{"compound": "monoclinic Na4P2S6", "space_group": "#12", "method": "diffusion Monte Carlo on cohesion (with LDA's fixed nodes, against r2SCAN)", "correction by diffusion Monte Carlo to the cohesive energy [eV per atom]": 0.00}
{"compound": "orthorhombic Cs2TeO4", "space_group": "#62", "method": "diffusion Monte Carlo on cohesion (with LDA's fixed nodes, against r2SCAN)", "correction by diffusion Monte Carlo to the cohesive energy [eV per atom]": -0.14}
{"compound": "monoclinic ZrS2Br2", "space_group": "#12", "method": "diffusion Monte Carlo on cohesion (with LDA's fixed nodes, against r2SCAN+rVV10)", "correction by diffusion Monte Carlo to the cohesive energy [eV per atom]": -0.08}
{"compound": "orthorhombic Ba2OI2", "space_group": "#72", "method": "diffusion Monte Carlo on cohesion (with LDA's fixed nodes, against r2SCAN)", "correction by diffusion Monte Carlo to the cohesive energy [eV per atom]": -0.01}
{"compound": "trigonal LiKSO4", "space_group": "#159", "method": "diffusion Monte Carlo on cohesion (with LDA's fixed nodes, against r2SCAN+rVV10)", "correction by diffusion Monte Carlo to the cohesive energy [eV per atom]": -0.05}
{"compound": "rhombohedral SbSiTe3", "space_group": "#148", "method": "diffusion Monte Carlo on cohesion (with LDA's fixed nodes, against r2SCAN+rVV10)", "correction by diffusion Monte Carlo to the cohesive energy [eV per atom]": -0.15}
{"compound": "monoclinic RbBS3", "space_group": "#14", "method": "diffusion Monte Carlo on cohesion (with LDA's fixed nodes, against r2SCAN)", "correction by diffusion Monte Carlo to the cohesive energy [eV per atom]": -0.01}
{"compound": "tetragonal MgNaAs", "space_group": "#129", "method": "diffusion Monte Carlo on cohesion (with LDA's fixed nodes, against r2SCAN)", "correction by diffusion Monte Carlo to the cohesive energy [eV per atom]": -0.07}